Simulation summary

Rb₄Fe₂S₅ (space group P1̄), neutral vacancy on the Rb sublattice (V_Rb) (next to 6 S), 44 atoms per supercell by PBEsol (remark: not the ground state) -> mean outward shift of the defect site's first shell of neighbours 0.109 Å, largest shift of a host atom 0.438 Å
HgZn4S5 (space group I-4), neutral S vacancy (next to 1 Hg and 3 Zn), 30-atom cell by r2SCAN -> mean outward shift of the defect site's first shell of neighbours -0.195 Å, largest shift of a host atom 1.468 Å
Li3CuCl4 (space group R3m), neutral Li vacancy (site 3 of 3), 32-atom cell by r2SCAN -> mean outward shift of the defect site's first shell of neighbours 0.031 Å, largest shift of a host atom 0.119 Å
Cs₃Li₃As₂ (space group R3̄m), neutral vacancy on the Li sublattice (V_Li), 32 atoms per supercell by r2SCAN -> mean outward shift of the defect site's first shell of neighbours 0.175 Å, largest shift of a host atom 0.177 Å
Hf₃Zr₂S₈Te₂ (space group P3̄m1), neutral vacancy on the S sublattice (V_S) (site 1 of 4), 45 atoms per supercell by r2SCAN+D3(BJ) -> mean outward shift of the defect site's first shell of neighbours 0.237 Å, largest shift of a host atom 0.240 Å
Zr3Co2Ga4 (space group P-6), neutral Co-on-Ga antisite (9-fold site), 27-atom cell by r2SCAN -> mean outward shift of the defect site's first shell of neighbours -0.088 Å, largest shift of a host atom 0.127 Å
Sc₃In₃Ga₂N₈ (space group Cm), neutral In on the Ga site (In_Ga) (5-fold site), 48 atoms per supercell by r2SCAN -> mean outward shift of the defect site's first shell of neighbours 0.113 Å, largest shift of a host atom 0.158 Å
LaTi₂FeO₆ (space group R3), neutral Fe on the La site (Fe_La), 40 atoms per supercell by r2SCAN -> mean outward shift of the defect site's first shell of neighbours -0.329 Å, largest shift of a host atom 0.330 Å